Calculated properties

Task: estimate the r2SCAN result for the F interstitial next to the O interstitial in zinc blende SiGe (an ordered alloy, charge -1, Cs symmetry, local vibrational mode: the 5th highest of 7 found about its light atoms, in a phonon gap) (remark: its lab check passed, but had no case like this; the defect has a further local mode, which wasn't calculated).
Answer: change in harmonic wavenumber when one silicon-28 atom 1.63 Å from the defect's oxygen is replaced by silicon-30 -3.2 cm⁻¹

Task: estimate the r2SCAN+rVV10 result for Sr-doped ferroelectric HfO$_2$ (Pca21, 6.25% cation substitution, 3.12% of O sites vacant for charge compensation) with dopants filling adjacent (001) cation planes one after another (zero stress, Hf$_{30}$Sr$_2$O$_{62}$ supercell, single domain, axis 1 ∥ long axis, axis 3 ∥ P (fluorite reference)) (remark: not checked against measurements).
Answer: d33 -2.1 pm/V, d31 -0.5 pm/V, d32 -6.2 pm/V, d15 -1.4 pm/V, d24 6.0 pm/V and effective thin-film piezoelectric constant d33,f, clamped in plane, along c -4.01 pm/V

Task: estimate the r2SCAN result for Ag migration by the interstitial mechanism in HfZrO4 (space group Pc) (an ordered alloy, path: the lowest for long-range travel along one line, charge +2) (remark: not checked against measurements).
Answer: E$_m$ 1.66 eV

Q: What does LDA on r2SCAN geometries give for [100](011) slip in In (space group #139) (remark: not checked against measurements)?
A: The unstable SFE with out-of-plane relaxation only is 77.4 mJ/m².

Q: What does rev-vdW-DF2 give for the bond scission of adsorbed CH$_3$C(C)CH that gives CH$_3$CC* and CH* on the Si-terminated (10$\bar{1}$2) surface of TaSi$_2$ (remark: not checked against measurements)?
A: The energy of reaction with all species adsorbed separately is 0.33 eV.

Task: estimate the ωB97X-D3(BJ) result for gaseous AlH2Me (name: dihydrido(methyl)aluminium).
Answer: ZPE correction 1.313 eV, smallest harmonic wavenumber 33 cm⁻¹ and highest harmonic vibrational frequency 3141 cm⁻¹

Task: estimate the r2SCAN+rVV10 result for a top Hf atom (originally bonded to 6 F) carrying 2 CO on HfF$_4$(100) slab (1.52 nm² slab cell).
Answer: q$_{Bader}$(Hf) 2.89 e, sum of the Bader charges of the ligands 0.11 e, outward shift of the Hf atom 0.07 Å, shortest hafnium–surface bond length 2.05 Å and number of surface atoms still bonded to the Hf atom 5

Task: estimate the harmonic transition-state theory on optB88-vdW//rev-vdW-DF2 result for the formation of Al(N(CH$_3$)$_2$)3Cl* and Cu* from Al(N(CH$_3$)$_2$)3* and CuCl* on the Al-terminated (001) facet of θ-phase CuAl$_2$ (remark: the same calculation in rev-vdW-DF2 missed its lab check on barriers; the surface itself rearranges).
Answer: log10 of the forward rate constant in site⁻¹ s⁻¹ at 200 °C and unit coverages 3.5, log10 of the forward rate constant in site⁻¹ s⁻¹ at 300 °C and unit coverages 5.0, log10 of the forward rate constant in site⁻¹ s⁻¹ at 400 °C and unit coverages 6.0 and log10(k$_{rev}$/s⁻¹) at 300 °C, per site at unit coverages 4.0

Q: What does rev-vdW-DF2//r2SCAN+rVV10 give for the reaction O-[C6H15Si]* + MoCl5 → O-MoCl4* + [C6H15Si]Cl at a full inhibitor layer of butyl(dimethylamino)dimethylsilane (bound by SiMe2(nBu)(NMe2) + H* → SiC6H15* + C2H7N; 2.7 per nm²) on OH-terminated amorphous Al$_2$O$_3$ (7.2 OH nm⁻²) (in-plane cell area 1.11 nm²) (remark: not checked against measurements; one patch of a glass that a learned potential made; the separated products may be too high; the slab has a lower form)?
A: The overall reaction energy, separated reactants to separated products is -0.09 eV.

Task: estimate the LDA on r2SCAN+rVV10 geometries result for a (110) slab in vacuum with 10 cation layers cleaved from bulk rock-salt MgO (space group Fm-3m) (2×2 surface unit cell, area 50 Å², HCl adsorbed on both sides, 2 on each) (remark: not checked against measurements; sensitive to the arrangement of H).
Answer: magnitude of the vacuum-level offset between the two faces 0.00 eV

Task: estimate the transition-state theory with Eckart tunneling on PW6B95-D3(BJ)//ωB97X-D3(BJ) result for the gas-phase ligand exchange NbI5 + SiH3N(CH3)2 → Nb(N(CH3)2)I4 + SiH3I (remark: not checked against measurements).
Answer: log₁₀ of the rate coefficient in cm³ molecule⁻¹ s⁻¹ at 100 °C in the high-pressure limit -21.9, log₁₀ of the rate coefficient in cm³ molecule⁻¹ s⁻¹ at 200 °C in the high-pressure limit -20.8, log₁₀ of the rate coefficient in cm³ molecule⁻¹ s⁻¹ at 300 °C in the high-pressure limit -20.1 and log₁₀ of the rate coefficient in cm³ molecule⁻¹ s⁻¹ at 400 °C in the high-pressure limit -19.5

Task: estimate the r2SCAN result for a Zn atom (bonded to 4 O; 3.77 Å from the defect) at interstitial H (charge +1; as a hydroxyl; nearest metals Zn at 2.2 Å, Ga at 2.5 Å, Ga at 2.8 Å, Zn at 2.8 Å and In at 3.0 Å) in a-InGaZnO (In:Ga:Zn = 3:1:2) (remark: not checked against measurements; a learned potential made the glass; without the cell's charged background, about 0.2 eV higher per unit of positive charge; with the core hole its sign may differ).
Answer: initial-state ΔBE(Zn 1s) vs. the Zn mean in the defect-free film -0.24 eV and defect-induced initial-state shift in the Zn 1s binding energy of the same atom -0.04 eV

Task: estimate the r2SCAN result for bulk InP (F-43m) in which 3.12% of the phosphorus sites are occupied by germanium (impurity density 6.1×10²⁰ cm⁻³) (periodic doping, neutral charge state, lattice vectors held at pristine r2SCAN+rVV10 values, SOC off) (remark: not checked against measurements).
Answer: depth of the Fermi level below the VBM 0.148 eV and E$_{CBM}$ − E$_F$ 1.125 eV

Task: estimate the LAK on r2SCAN geometries result for an O atom (bonded to 2 In and 1 Ga; 3.78 Å from the defect) at an O vacancy (charge +2; the missing O was bonded to 2 In and 1 Ga; nearest metals In at 2.2 Å, Ga at 2.7 Å, Zn at 2.7 Å, In at 2.7 Å and Zn at 3.0 Å) in a-InGaZnO (In:Ga:Zn = 2:1:1) (remark: such values missed their lab check; a learned potential made the glass).
Answer: C_Q (e²qQ/h) of ¹⁷O 5.54 MHz

Q: What does transition-state theory on r2SCAN+rVV10 give for the reaction HfCl4 → HfCl3* + Cl* at a full inhibitor layer of N,N-dimethylaniline (bound by PhNMe2 → C8H10N* + ½ H2; 1.9 per nm²), less one molecule per cell, on clean Ru(0001) (A = 1.57 nm², P = 10 Pa) (remark: not checked against measurements; from a constrained structure, not a true saddle; the product can fall back, so it assumes a further step that takes 1 s; with estimated vibrations)?
A: The log10(r$_{net}$ / s⁻¹) per site at 150 °C, competing reactions neglected is -0.7, the log10(r$_{net}$ / s⁻¹) per site at 250 °C, competing reactions neglected is -0.5 and the log10(r$_{net}$ / s⁻¹) per site at 350 °C, competing reactions neglected is -0.3.

Task: estimate the B3LYP-D4/C-PCM with 12 explicit outer waters result for aqueous [Fe(NH3)(H2O)5]²⁺ (octahedral, quintet).
Answer: average Fe–N distance for coordinated ammonia 2.164 Å, mean Fe–O(water) bond distance 2.195 Å, number of solute–H···OH₂ hydrogen bonds to the outer waters 10 and number of hydrogen bonds accepted from outer-sphere water molecules 3